Calculated properties

Within scalar-relativistic Hartree-Fock, the isolated neutral F–Co diatomic system (lowest state found, referenced to the free atoms) (remark: not checked against measurements) is found to have a potential energy of interaction with the atoms 1.5 Å apart of -1.035 eV.
the isolated neutral Nb–Cd diatomic system (lowest state found, referenced to the free atoms) was studied in scalar-relativistic CCSD(T) (remark: not checked against measurements), where its potential energy of interaction with the atoms 0.45 Å apart equals 3879.2 eV, its potential energy of interaction with the atoms 0.5 Å apart equals 2849.2 eV, its potential energy of interaction with the atoms 0.6 Å apart equals 1640.1 eV, its potential energy of interaction with the atoms 0.7 Å apart equals 972.1 eV, its potential energy of interaction with the atoms 0.8 Å apart equals 572.8 eV and its potential energy of interaction with the atoms 0.9 Å apart equals 346.0 eV.
Within scalar-relativistic r2SCAN, the isolated neutral O–La diatomic system (lowest state found, referenced to the free atoms) (remark: not checked against measurements; r2SCAN's free La atom has a configuration that isn't the lowest in CCSD(T)) is found to have a potential energy of interaction with the atoms 0.8 Å apart of 181.5 eV, a potential energy of interaction with the atoms 0.9 Å apart of 105.0 eV, a potential energy of interaction with the atoms 1 Å apart of 57.84 eV, a potential energy of interaction with the atoms 1.1 Å apart of 29.71 eV, a potential energy of interaction with the atoms 1.2 Å apart of 13.16 eV and a potential energy of interaction with the atoms 1.3 Å apart of 3.475 eV.
Within scalar-relativistic ωB97M-V, the isolated neutral Se–Nb diatomic system (lowest state found, referenced to the free atoms) (remark: not checked against measurements) is found to have a potential energy of interaction with the atoms 1.3 Å apart of 46.56 eV, a potential energy of interaction with the atoms 1.4 Å apart of 28.99 eV, a potential energy of interaction with the atoms 1.5 Å apart of 17.16 eV, a potential energy of interaction with the atoms 1.6 Å apart of 9.181 eV, a potential energy of interaction with the atoms 1.8 Å apart of 0.295 eV and a potential energy of interaction with the atoms 2 Å apart of -3.316 eV.
an isolated pair of neutral Be and La atoms (lowest electronic state found, relative to the separate atoms) was studied in scalar-relativistic MP2 (remark: not checked against measurements), where its potential energy of interaction with the atoms 1 Å apart equals 54.06 eV, its potential energy of interaction with the atoms 1.1 Å apart equals 36.57 eV, its potential energy of interaction with the atoms 1.2 Å apart equals 24.51 eV, its potential energy of interaction with the atoms 1.3 Å apart equals 16.40 eV, its potential energy of interaction with the atoms 1.4 Å apart equals 11.07 eV and its potential energy of interaction with the atoms 1.5 Å apart equals 7.664 eV.
Within scalar-relativistic MP2, the isolated neutral Mg–Fe diatomic system (lowest state found, referenced to the free atoms) (remark: not checked against measurements) is found to have a potential energy of interaction with the atoms 1 Å apart of 55.50 eV, a potential energy of interaction with the atoms 1.1 Å apart of 35.12 eV, a potential energy of interaction with the atoms 1.3 Å apart of 14.67 eV, a potential energy of interaction with the atoms 1.4 Å apart of 10.76 eV, a potential energy of interaction with the atoms 1.5 Å apart of 7.346 eV and a potential energy of interaction with the atoms 1.6 Å apart of 5.013 eV.
an isolated pair of neutral Ar and Mn atoms (lowest electronic state found, relative to the separate atoms) was studied in scalar-relativistic ωB97M-V (remark: not checked against measurements), where its potential energy of interaction with the atoms 1.8 Å apart equals 4.181 eV, its potential energy of interaction with the atoms 2 Å apart equals 2.290 eV, its potential energy of interaction with the atoms 2.2 Å apart equals 1.362 eV, its potential energy of interaction with the atoms 2.4 Å apart equals 0.852 eV, its potential energy of interaction with the atoms 2.6 Å apart equals 0.535 eV and its potential energy of interaction with the atoms 2.8 Å apart equals 0.327 eV.
Within scalar-relativistic LDA, an isolated pair of neutral In and Tl atoms (lowest electronic state found, relative to the separate atoms) (remark: not checked against measurements) is found to have a potential energy of interaction with the atoms 0.9 Å apart of 521.7 eV, a potential energy of interaction with the atoms 1 Å apart of 332.3 eV and a potential energy of interaction with the atoms 1.1 Å apart of 216.2 eV.
Within scalar-relativistic r2SCAN, the isolated neutral Ni–La diatomic system (lowest state found, referenced to the free atoms) (remark: not checked against measurements) is found to have a potential energy of interaction with the atoms 0.7 Å apart of 699.7 eV, a potential energy of interaction with the atoms 0.8 Å apart of 409.0 eV and a potential energy of interaction with the atoms 0.9 Å apart of 237.9 eV.
the isolated neutral Ti–Cu diatomic system (lowest state found, referenced to the free atoms) was studied in scalar-relativistic MP2 (remark: not checked against measurements), where its potential energy of interaction with the atoms 0.2 Å apart equals 11660.8 eV, its potential energy of interaction with the atoms 0.25 Å apart equals 7083.4 eV, its potential energy of interaction with the atoms 0.3 Å apart equals 4554.0 eV, its potential energy of interaction with the atoms 0.35 Å apart equals 3092.0 eV, its potential energy of interaction with the atoms 0.4 Å apart equals 2198.8 eV and its potential energy of interaction with the atoms 0.45 Å apart equals 1588.3 eV.
the isolated neutral Ga–Br diatomic system (lowest state found, referenced to the free atoms) was studied in scalar-relativistic CCSD(T) (remark: not checked against measurements), where its potential energy of interaction with the atoms 1.4 Å apart equals 18.43 eV, its potential energy of interaction with the atoms 1.5 Å apart equals 10.54 eV, its potential energy of interaction with the atoms 1.6 Å apart equals 5.222 eV, its potential energy of interaction with the atoms 1.8 Å apart equals -0.686 eV and its potential energy of interaction with the atoms 2 Å apart equals -3.180 eV.
an isolated pair of neutral Al and Cd atoms (lowest electronic state found, relative to the separate atoms) was studied in scalar-relativistic r2SCAN (remark: not checked against measurements), where its potential energy of interaction with the atoms 0.2 Å apart equals 11140.5 eV, its potential energy of interaction with the atoms 0.25 Å apart equals 6845.9 eV, its potential energy of interaction with the atoms 0.3 Å apart equals 4527.8 eV, its potential energy of interaction with the atoms 0.35 Å apart equals 3158.6 eV, its potential energy of interaction with the atoms 0.4 Å apart equals 2242.1 eV and its potential energy of interaction with the atoms 0.45 Å apart equals 1609.2 eV.